According to PBE+D3, the Te_As defect (site 3 of 4) in ordered GaAs0.8Sb0.2 (Cm) (sublattice concentration 1/12) (remark: doubtful: it includes the strain energy of another functional's geometry) has an energy of substitution of 0.68 eV.

According to vdW-DF-cx, the P_S defect (site 5 of 5) in Hf3S5Se (P3m1) (sublattice concentration 1/20) (remark: doubtful: it includes the strain energy of another functional's geometry) has an energy of substitution of 2.82 eV.

According to SevenNet-l3i5 (machine-learned potential), Sb substituting for As in BaCu2As2 (I4/mmm) (1 in 10) has an energy of substitution of 0.08 eV.

According to SCAN, the Sc_V defect in rock salt VC (Fm-3m) (sublattice concentration 1/16) (remark: doubtful: it includes the strain energy of another functional's geometry) has an energy of substitution of 0.10 eV.

At the GGA-PBEsol level, the In_Mo defect (site 2 of 2) in W2MoN3 (P3m1) (sublattice concentration 1/8) (remark: doubtful: it includes the strain energy of another functional's geometry) shows an energy of substitution of 2.78 eV.

At the PW91 level, the Sn_Si defect in B20 CoSi (sublattice concentration 1/16) (remark: doubtful: it includes the strain energy of another functional's geometry) shows an energy of substitution of 2.32 eV.

According to GGA-PBE, the O_N defect (site 5 of 8) in GeSi2N4 (Pm) (sublattice concentration 1/16) has an energy of substitution of -0.09 eV.

According to PET-MAD-S 1.6 (machine-learned potential), Si substituting for Ga (site 1 of 2) in InGa2Al2As5 (Cm) (1 in 6) has an energy of substitution of 0.93 eV.

According to PET-OMat-S+D3(BJ) (machine-learned potential), the Ta_Ti defect in ordered Zr0.5Ti0.5O2 (I-4m2) (-1% biaxial strain in the (001) plane, 1/5 doping) has an energy of substitution of 0.55 eV.

At the r2SCAN meta-GGA level, the Te_Sb defect (next to 2 Al and 2 Ga) in ordered Ga0.75Al0.25Sb (Pmm2) (sublattice concentration 1/16) (remark: doubtful) shows an energy of substitution of 0.50 eV.

At the PET-MAD-S 1.6 (machine-learned potential) level, the Zr_Ta defect in ordered Ta0.25Nb0.75 (Fm-3m) (sublattice concentration 1/8) shows an energy of substitution of 0.19 eV.

At the r2SCAN meta-GGA level, the Cd_Ga defect (site 3 of 3) in Ga3AlAs2P2 (P1) (sublattice concentration 1/12) shows an energy of substitution of 1.53 eV.

According to GGA-PBEsol, the Sr_Tb defect in TbLaCo4 (F-43m) (sublattice concentration 1/4) has an energy of substitution of 1.80 eV.

At the DFT-LDA level, O substituting for N (site 2 of 6) in GaAl5N6 (Cm) (1 in 18) (remark: doubtful: it includes the strain energy of another functional's geometry) shows an energy of substitution of 0.43 eV.

According to GGA-PBEsol, the N_O defect in t-ZrO2 (sublattice concentration 1/16) (remark: doubtful: the cells may differ in a second way, such as a distortion that only some of them made, so their differences needn't come from the stated change) has an energy of substitution of 5.36 eV.

According to GGA-PBE, the Ga_Ge defect in ordered RuGe0.25Si0.75 (R3) (sublattice concentration 1/4) (remark: doubtful: it includes the strain energy of another functional's geometry) has an energy of substitution of -0.05 eV.

According to PBE+D3(BJ), P substituting for Te (site 2 of 3) in BiTe (P-3m1) (1 in 18) (remark: doubtful) has an energy of substitution of 1.05 eV.

At the PET-OMat-S (machine-learned potential) level, the Bi_Si defect in TiSi (Cmmm) (sublattice concentration 1/16) shows an energy of substitution of 2.14 eV.

According to PET-OMat-S (machine-learned potential), the Cd_Al defect (next to 2 As and 2 Sb) in Ga3Al3As2Sb4 (P1) (sublattice concentration 1/6) has an energy of substitution of 0.53 eV.

At the DFT-LDA level, the N_C defect (site 4 of 5) in 15R-SiC (sublattice concentration 1/20) shows an energy of substitution of -0.85 eV.

At the r2SCAN meta-GGA level, the Nb_Fe defect in alpha-Fe (sublattice concentration 1/32) (remark: doubtful: it includes the strain energy of another functional's geometry) shows an energy of substitution of -0.06 eV.

At the GGA-PBE level, Ge substituting for Sb in Ga2AlAs2Sb (Cm) (1 in 6) shows an energy of substitution of 0.55 eV.

At the MACE-MPA-0 (machine-learned potential) level, the Mg_Cu defect in CuAlSiSe4 (C2) (sublattice concentration 1/6) shows an energy of substitution of -1.54 eV.

At the r2SCAN meta-GGA level, the Sn_Al defect (next to 4 As) in Al3PAs2 (I-4m2) (sublattice concentration 1/15) shows an energy of substitution of 2.24 eV.